First-principles data

An oxygen monovacancy adjacent to substitutional barium on the hafnium site (V_O–Ba_Hf) in monoclinic HfO2 (charge +1, spin 1/2, on the O site with 3 Hf at a mean 2.08 Å, about C1 symmetry, nucleus: Ba with 8 O at 2.40 to 3.35 Å, part of the defect, 2.42 Å from the atom with the most spin) was studied in PBEsol on HSE06 geometries (remark: this charge is never the stable one; the isotropic part lacks core polarization), where its isotropic ¹³⁷Ba hyperfine coupling a equals 69.0 MHz and its anisotropic ¹³⁷Ba hyperfine parameter b (A∥ = a + 2b) equals 44.6 MHz.